First-principles data

trigonal Ag2Co2In3Sb3 (P3m1) | DFT-LDA (remark: doubtful: it includes the strain energy of another functional's geometry) | formation energy 0.00 eV/atom
rhombohedral AsBGaP (R3m), +2.4% (0001) biaxial strain, out-of-plane dimension fixed | GGA-PBEsol | lowest optical phonon at the zone centre (negative if imaginary) 98.73 cm⁻¹
cubic Li2SnZn (F-43m) | SevenNet-0 (machine-learned potential) | longitudinal speed of sound in a polycrystal 3.192 km/s | transverse speed of sound in a polycrystal 1.119 km/s | elastic Debye temperature 146.2 K
rhombohedral AsIn5Sb4 (R-3m) | r²SCAN | volume 27.2 Å³/atom
orthorhombic CoGaV2 (Immm), sheared by +3.38% between the [001] and [010] axes | LAK | density of states within about 0.2 eV of the Fermi level 0.888 states/eV per atom | mean Fermi velocity 2.587 10⁵ m/s
ZrPt5Co2 (I4/mmm), spins alternating (001) planes | HSE12s | magnetic moment 0.00 μB/atom
trigonal CoFeGeRu (P3m1), P3m1 ordering, 33% unlike pairs | PET-OMat-S (machine-learned potential) | formation energy -0.14 eV/atom
rhombohedral RhSe2Tl (R-3m) | PET-OMat-S (machine-learned potential) | lowest optical phonon at the zone centre (negative if imaginary) 28.29 cm⁻¹
orthorhombic CO2 (Pnma), input space group Pnma, No. 62 | SCAN (remark: doubtful: it includes the strain energy of another functional's geometry) | formation energy -1.35 eV/atom
monoclinic AsP2Te6Tl (P21) | GGA-PBEsol | volume 29.3 Å³/atom
tetragonal AgIr5 (P4/mmm), keeping the Ir5Cu lattice | LAK | density of states within about 0.2 eV of the Fermi level 0.826 states/eV per atom
orthorhombic Hg3STe3Zn (Pmm2) | r²SCAN | formation energy -0.28 eV/atom
rhombohedral Al4CoIrRh2 (R-3m) | GAM | formation energy -0.87 eV/atom
tetragonal Mn4Ni4PdPt (P4/m) | PET-OMat-S (machine-learned potential) | elastic constant C44 101.3 GPa | Poisson's ratio (Hill average) 0.317 | longitudinal speed of sound in a polycrystal 4.901 km/s | transverse speed of sound in a polycrystal 2.539 km/s | elastic Debye temperature 360.7 K
trigonal BiCu6Ni3Sn2 (P3m1) | HSE | volume 14.2 Å³/atom
tetragonal Ge2Pt2Y (P4/nmm) | rev-vdW-DF2 (remark: doubtful: it relaxed to a cell whose proportions differ from the given one's by over 8%) | density of states within about 0.2 eV of the Fermi level 0.566 states/eV per atom
cubic MoTa (Pm-3m) | r²SCAN | theoretical band gap 0.00 eV
monoclinic GePtRuSi (Pm) | SevenNet-0 (machine-learned potential) (remark: doubtful: it relaxed to a cell whose proportions differ from the given one's by over 8%) | volume 15.5 Å³/atom
orthorhombic Fe2ReSi3 (Cmmm) | DFT-LDA (remark: without LO-TO splitting) | highest zone-center phonon 460 cm-1
rhombohedral AlNiO6Sc2 (R3) | r²SCAN | lattice constant a 5.109 Å | lattice constant c 13.31 Å | density 4.495 g/cm³ | mean distance to the nearest neighbour 1.940 Å
rhombohedral Ag3ReSc3Se8 (R-3m) | DFT-LDA | magnetic moment 0.18 μB/atom
orthorhombic C4NTi5 (Immm), (010)-plane biaxial strain: +1.5% | GFN1-xTB (tight binding) | energy relative to the unstrained cell 6.521 meV/atom | mean in-plane stress, positive in tension 6.634 GPa
ZrTiSe2S2 (P2/m), +1.5% biaxial strain in the (100) plane, other dimensions held | r²SCAN+D3(BJ) | theoretical smallest direct gap 0.486 eV
cubic Cs2F6Sn (Fm-3m) | TM (remark: doubtful: it includes the strain energy of another functional's geometry) | formation energy -2.86 eV/atom